Computed values

Calculations on tetragonal Li₂YLuPt₂Ge₂ (P-4m2, No. 115) with LDA (VWN) (remark: doubtful: it includes the strain energy of another functional's geometry) yield an energy of mixing ΔE_mix (reference states: LiLuPtGe and LiYPtGe, both in space group F-43m) of 0.402 meV per atom.

With HSE06, we obtain for monoclinic LaLu₃O₆ (Cm, No. 8) a calculated electronic band gap of 5.06 eV.

Calculations on Hf substituting for Zr in cubic Ba₂ZrRhO₆ (Fm-3m, No. 225) (substitution level 1/4) with PBEsol yield a density of electronic states g(E) within roughly 0.4 eV on either side of the Fermi level of 0.451 states/eV per atom, a spin polarization near E_F of -24.56 %, a total spin moment per cell of 3.468 μB and a max. atomic spin moment m_s of 0.411 μB.

Calculations on the (101) tetragonal Ti₅Te₄ surface (I4/m, No. 87) (d_slab = 13.8 Å) with r2SCAN yield a work function Φ of 3.66 eV.

With HSE12, we obtain for In substituting for Zn in SrZn2 (P6/mmm) (1 in 24) a density of electronic states g(E) within roughly 0.4 eV on either side of the Fermi level of 0.565 states/eV per atom.

With LDA, we obtain for MgHg2S3 (Imm2) a V/N of 23.9 A^3/atom.

With LDA+SOC, we obtain for trigonal SbTeCl (P3m1, No. 156) a calculated largest E_g near the Fermi energy of 0.615 eV and a calculated highest occupied to lowest unoccupied eigenvalue gap of 0.615 eV.

Calculations on the (100) surface of SrRu2SiP (I4mm) (4.1 Å film) with BEEF-vdW yield a density of electronic states g(E) within roughly 0.2 eV on either side of the Fermi level of 0.702 states/eV per atom.

Calculations on the (001) anticotunnite Mg₂Si surface (d_slab = 4.0 Å) with r2SCAN yield an electron affinity of 2.94 eV.

With HSE12s, we obtain for a neutral vacancy on the Pd sublattice in hexagonal SrPd₃CuB (P6/mmm, No. 191) (36-atom host supercell) a density of electronic states g(E) within roughly 0.4 eV on either side of the Fermi level of 0.267 states/eV per atom.

Calculations on monoclinic Cs₂K₂SnGeF₁₂ (C2, No. 5) with LDA (remark: doubtful: it includes the strain energy of another functional's geometry) yield a ΔE_f of -3.03 eV atom⁻¹.

With HSE06, we obtain for the (110) surface of NbCo3Al2 (P4/mmm) (7.8 Å film) (remark: doubtful: it includes the strain energy of another functional's geometry) a surface energy of 2.83 J/m^2.

With PBEsol, we obtain for a neutral vacancy on the Pd sublattice (site 3 of 3) in orthorhombic MnPd₅ (Amm2, No. 38) (36-atom host supercell) a density of electronic states g(E) within roughly 0.4 eV on either side of the Fermi level of 1.231 states/eV per atom, a total spin moment per cell of 0.000 μB and a max. atomic spin moment m_s of 3.939 μB.

Calculations on Pb substituting for Mg in tetragonal Sr₂Mg₂SiGe (P4mm, No. 99) (substitution level 1/8) with MACE-MPA-0 (machine-learned potential) yield a substitution energy of 1.12 eV.

Calculations on a neutral vacancy on the As sublattice (next to 4 Ga) in orthorhombic In₃Ga₅As₈ (Fmm2, No. 42) (vs. pure elements, 32 atoms/cell) with LDA (remark: doubtful: it includes the strain energy of another functional's geometry) yield a defect formation enthalpy ΔH_f of 3.18 eV.

Calculations on TiV5Mn4 (P4/mmm) with r2SCAN yield a lattice parameter along the a axis of 2.872 angstrom, a lattice parameter c of 14.87 angstrom, a ρ of 7.074 g/cc, a mean distance to the closest neighbouring atom of 2.490 angstrom and a shortest interatomic contact of 2.452 angstrom.